formula & case & method & remark & result \\
\hline
amorphous InGaZnO_x (In/Ga/Zn molar ratio 3/1/1) & O atom (bonded to 2 In and 1 Ga; 2.77 Å from the defect) at interstitial H (charge -1; as H on metal; nearest metals Zn at 1.6 Å, Ga at 1.8 Å, In at 3.1 Å, In at 3.3 Å and In at 3.3 Å) & r2SCAN & such values missed their lab check; a learned potential made the glass; usually not the lowest form at this charge & nuclear quadrupole coupling constant C_Q of ¹⁷O 4.82 MHz; EFG tensor asymmetry 0.49 \\
amorphous In-Zn oxide (In:Zn = 1:3) & O atom (bonded to 4 Zn; 3.05 Å from the defect) at an O vacancy (charge 0; the missing O was bonded to 1 In and 3 Zn; nearest metals Zn at 1.6 Å, Zn at 1.8 Å, Zn at 1.8 Å, In at 2.6 Å and Zn at 3.1 Å) & HSE06 on r2SCAN geometries & such values missed their lab check; a learned potential made the glass & nuclear quadrupole coupling constant C_Q of ¹⁷O -2.35 MHz \\
a-In-Ga-O (cation ratio In:Ga = 1:1) & O atom (bonded to 4 In at 2.12 to 2.37 Å), undefected host, quenched structure no. 8 & r2SCAN with semicore states & such values missed their lab check; a learned potential made the glass & nuclear quadrupole coupling constant C_Q of ¹⁷O 2.55 MHz \\
amorphous InGaZnO_x (In/Ga/Zn molar ratio 1/4/1) & O atom (bonded to 2 Ga and 1 Zn; 3.87 Å from the defect) at an O vacancy holding two H (charge +2; as one H on metal and a hydroxyl; the missing O was bonded to 1 In, 1 Ga and 1 Zn; nearest metals Ga at 2.1 Å, Zn at 2.2 Å, In at 2.7 Å, Ga at 2.8 Å and Zn at 3.1 Å) & LAK on r2SCAN geometries & such values missed their lab check; a learned potential made the glass & nuclear quadrupole coupling constant C_Q of ¹⁷O 5.76 MHz \\
amorphous InGaZnO_x (In/Ga/Zn molar ratio 10/1/1) & O atom (bonded to 3 In; 3.13 Å from the defect) at an O vacancy with one H 3.3 Å away (charge -1; as H on metal; the missing O was bonded to 2 Ga and 1 Zn; the metals nearest to the vacant site are Ga at 1.6 Å, In at 2.0 Å, Ga at 2.2 Å, Zn at 3.3 Å and In at 3.7 Å) & r2SCAN & such values missed their lab check; a learned potential made the glass; it may ionize in a larger cell; metals trap two of the electrons, and in HSE06 such forms are almost never as stable as charge +1; includes a lasting rearrangement of the glass & nuclear quadrupole coupling constant C_Q of ¹⁷O 5.19 MHz; EFG tensor asymmetry 0.12 \\
a-Ga-Zn-O (cation ratio Ga:Zn = 5:1) & O atom (bonded to 3 Ga at 1.84 to 1.87 Å), undefected host, quenched structure no. 5 & r2SCAN with semicore states & such values missed their lab check; a learned potential made the glass & nuclear quadrupole coupling constant C_Q of ¹⁷O 4.96 MHz \\
amorphous InGaZnO_x (In/Ga/Zn molar ratio 1/3/2) & O atom (bonded to 2 Ga and 1 Zn; 2.81 Å from the defect) at interstitial H (charge +1; as a hydroxyl; nearest metals Ga at 2.3 Å, Ga at 2.4 Å, Zn at 2.5 Å, Zn at 2.9 Å and Ga at 3.1 Å) & r2SCAN & such values missed their lab check; a learned potential made the glass; includes a lasting rearrangement of the glass & nuclear quadrupole coupling constant C_Q of ¹⁷O 5.69 MHz; EFG tensor asymmetry 0.57 \\
amorphous In-Zn oxide (In:Zn = 5:1) & O atom (bonded to 4 In; 3.38 Å from the defect) (the lower in coupling of 2 such) at interstitial H (charge +1; as a hydroxyl; nearest metals Zn at 2.4 Å, In at 2.6 Å, In at 2.7 Å, In at 3.0 Å and In at 3.1 Å) & HSE06 on r2SCAN geometries & such values missed their lab check; a learned potential made the glass & nuclear quadrupole coupling constant C_Q of ¹⁷O -2.67 MHz \\
amorphous InGaZnO_x (In/Ga/Zn molar ratio 3/2/1) & O atom (bonded to 2 In, 1 Ga and 1 Zn at 1.82 to 2.33 Å), undefected host, quenched structure no. 6 & r2SCAN with semicore states & such values missed their lab check; a learned potential made the glass; the sign means little, as η is near 1 & nuclear quadrupole coupling constant C_Q of ¹⁷O 2.30 MHz \\
amorphous InGaZnO_x (In/Ga/Zn molar ratio 4/1/1) & O atom (bonded to 2 In and 1 Zn; 3.28 Å from the defect) at an O vacancy holding one H (charge +1; as H on metal; the missing O was bonded to 3 In; nearest metals In at 2.1 Å, In at 2.3 Å, In at 2.5 Å, In at 3.1 Å and In at 3.2 Å) & HSE06 on r2SCAN geometries & such values missed their lab check; a learned potential made the glass & nuclear quadrupole coupling constant C_Q of ¹⁷O 4.45 MHz \\
amorphous In-Ga oxide (In:Ga = 2:1) & O atom (bonded to 3 In; 3.27 Å from the defect) at an O vacancy (charge 0; the missing O was bonded to 1 In and 2 Ga; nearest metals Ga at 1.7 Å, Ga at 2.0 Å, In at 2.4 Å, In at 2.9 Å and Ga at 3.7 Å) & LAK on r2SCAN geometries & such values missed their lab check; a learned potential made the glass; it may ionize in a larger cell & nuclear quadrupole coupling constant C_Q of ¹⁷O 5.19 MHz \\
amorphous InGaZnO_x (In/Ga/Zn molar ratio 1/1/2) & O atom (neighbours Ga at 1.83 Å (which has 4 O), Zn at 1.92 Å (4 O), Zn at 1.92 Å (4 O); 3.45 Å from the defect) at an O vacancy (charge +2; the missing O was bonded to 4 Zn; nearest metals Zn at 2.2 Å, Zn at 2.5 Å, Zn at 2.6 Å, Ga at 3.3 Å and Ga at 3.6 Å) & r2SCAN & such values missed their lab check; a learned potential made the glass & nuclear quadrupole coupling constant C_Q of ¹⁷O 4.34 MHz; EFG tensor asymmetry 0.38 \\
amorphous InGaZnO4 & O atom (bonded to 2 In and 1 Ga; 2.58 Å from the defect) at an O vacancy with one H 2.7 Å away (charge -1; as H on metal; the missing O was bonded to 1 In and 3 Zn; the metals nearest to the vacant site are In at 1.4 Å, Zn at 2.2 Å, Zn at 2.4 Å, Zn at 3.0 Å and In at 3.2 Å) & HSE06 on r2SCAN geometries & such values missed their lab check; a learned potential made the glass; metals trap two of the electrons, and in HSE06 such forms are almost never as stable as charge +1; includes a lasting rearrangement of the glass & nuclear quadrupole coupling constant C_Q of ¹⁷O 3.69 MHz \\
a-Ga-Zn-O (cation ratio Ga:Zn = 1:1) & O atom (bonded to 2 Ga and 2 Zn; to 2 Ga and 1 Zn without the defect; 3.09 Å from the defect) at interstitial H (charge -1; as a hydroxyl; nearest metals Ga at 2.5 Å, Ga at 2.6 Å, Zn at 2.6 Å, Zn at 2.9 Å and Zn at 3.4 Å) & HSE06 on r2SCAN geometries & such values missed their lab check; a learned potential made the glass; metals trap two of the electrons; includes a lasting rearrangement of the glass & nuclear quadrupole coupling constant C_Q of ¹⁷O 1.64 MHz \\
amorphous InGaZnO_x (In/Ga/Zn molar ratio 5/1/6) & O atom (bonded to 2 In and 2 Zn; to 2 In and 1 Zn without the defect; 3.92 Å from the defect) at an O vacancy holding one H (charge -1; as H on metal; the missing O was bonded to 3 In and 1 Ga; nearest metals In at 2.2 Å, In at 2.6 Å, Ga at 2.7 Å, In at 2.8 Å and In at 3.3 Å) & r2SCAN & such values missed their lab check; a learned potential made the glass; it may ionize in a larger cell; metals trap two of the electrons, and in HSE06 such forms are almost never as stable as charge +1 & nuclear quadrupole coupling constant C_Q of ¹⁷O 2.61 MHz; EFG tensor asymmetry 0.85 \\
amorphous InGaZnO_x (In/Ga/Zn molar ratio 1/1/4) & O atom (bonded to 1 Ga and 2 Zn; 1.59 Å from the defect) at interstitial H (charge -1; as a hydroxyl; nearest metals Zn at 2.3 Å, Zn at 2.5 Å, Zn at 2.5 Å, Zn at 2.6 Å and Ga at 2.9 Å) & HSE06 on r2SCAN geometries & such values missed their lab check; a learned potential made the glass; it may ionize in a larger cell; metals trap two of the electrons, and in HSE06 such forms are almost never as stable as charge +1; includes a lasting rearrangement of the glass & nuclear quadrupole coupling constant C_Q of ¹⁷O -4.40 MHz \\
a-In-Ga-O (cation ratio In:Ga = 1:2) & O atom (bonded to 3 Ga; 3.24 Å from the defect) at an O vacancy holding one H (charge -1; as H on metal; the missing O was bonded to 3 Ga; nearest metals Ga at 1.9 Å, Ga at 2.1 Å, Ga at 2.4 Å, Ga at 2.7 Å and Ga at 3.4 Å) & LAK on r2SCAN geometries & such values missed their lab check; a learned potential made the glass; it may ionize in a larger cell; metals trap two of the electrons, and in HSE06 such forms are almost never as stable as charge +1 & nuclear quadrupole coupling constant C_Q of ¹⁷O 4.88 MHz \\
amorphous form of Ga2O3 & O atom (of a hydroxyl; neighbours Ga at 1.87 Å (which has 4 O), Ga at 1.98 Å (5 O); H at 0.967 Å; 0.97 Å from the defect) at interstitial H (charge +1; as a hydroxyl; nearest metals Ga at 2.4 Å, Ga at 2.4 Å, Ga at 2.8 Å, Ga at 3.0 Å and Ga at 3.3 Å) & LAK on r2SCAN geometries & such values missed their lab check; a learned potential made the glass & nuclear quadrupole coupling constant C_Q of ¹⁷O 7.11 MHz; EFG tensor asymmetry 0.85 \\
a-Ga-Zn-O (cation ratio Ga:Zn = 1:2) & O atom (bonded to 3 Ga; 2.61 Å from the defect) at an O vacancy holding one H (charge -1; as H on metal; the missing O was bonded to 1 Ga and 2 Zn; nearest metals Zn at 1.5 Å, Ga at 1.6 Å, Zn at 1.9 Å, Ga at 3.2 Å and Zn at 3.2 Å) & HSE06 on r2SCAN geometries & such values missed their lab check; a learned potential made the glass; metals trap two of the electrons, and in HSE06 such forms are almost never as stable as charge +1 & nuclear quadrupole coupling constant C_Q of ¹⁷O 5.22 MHz \\
a-In-Zn-O (cation ratio In:Zn = 2:1) & O atom (bonded to 1 In and 3 Zn; 2.97 Å from the defect) at interstitial H (charge -1; as H on metal; nearest metals Zn at 1.7 Å, In at 1.9 Å, In at 2.7 Å, In at 3.1 Å and In at 3.2 Å) & r2SCAN & such values missed their lab check; a learned potential made the glass; usually not the lowest form at this charge; the sign means little, as η is near 1 & nuclear quadrupole coupling constant C_Q of ¹⁷O -2.59 MHz; EFG tensor asymmetry 0.93 \\
a-Ga-Zn-O (cation ratio Ga:Zn = 2:1) & O atom (bonded to 3 Ga; 3.32 Å from the defect) at an O vacancy holding one H (charge +1; as H on metal; the missing O was bonded to 2 Ga and 2 Zn; nearest metals Ga at 2.2 Å, Zn at 2.4 Å, Ga at 2.4 Å, Zn at 2.6 Å and Ga at 3.5 Å) & HSE06 on r2SCAN geometries & such values missed their lab check; a learned potential made the glass & nuclear quadrupole coupling constant C_Q of ¹⁷O 5.70 MHz \\
amorphous InGaZnO_x (In/Ga/Zn molar ratio 1/3/6) & O atom (bonded to 2 Ga and 2 Zn; 3.73 Å from the defect) at an O vacancy (charge 0; the missing O was bonded to 1 In, 1 Ga and 2 Zn; nearest metals Zn at 1.6 Å, Zn at 1.7 Å, In at 2.2 Å, Ga at 2.4 Å and Zn at 2.8 Å) & LAK on r2SCAN geometries & such values missed their lab check; a learned potential made the glass & nuclear quadrupole coupling constant C_Q of ¹⁷O 4.23 MHz \\
amorphous form of In2O3 & O atom (bonded to 4 In; 2.84 Å from the defect) at an O vacancy holding two H (charge +2; as one H on metal and a hydroxyl; the missing O was bonded to 3 In; nearest metals In at 2.2 Å, In at 2.3 Å, In at 2.4 Å, In at 3.2 Å and In at 3.2 Å) & r2SCAN & such values missed their lab check; a learned potential made the glass & nuclear quadrupole coupling constant C_Q of ¹⁷O -2.31 MHz; EFG tensor asymmetry 0.42 \\
amorphous In-Ga oxide (In:Ga = 1:5) & O atom (bonded to 3 Ga; 3.39 Å from the defect) at interstitial H (charge -1; as a hydroxyl; nearest metals Ga at 2.6 Å, In at 2.7 Å, Ga at 2.8 Å, Ga at 2.9 Å and Ga at 3.2 Å) & LAK on r2SCAN geometries & such values missed their lab check; a learned potential made the glass; metals trap two of the electrons, and in HSE06 such forms are almost never as stable as charge +1; includes a lasting rearrangement of the glass & nuclear quadrupole coupling constant C_Q of ¹⁷O 4.68 MHz \\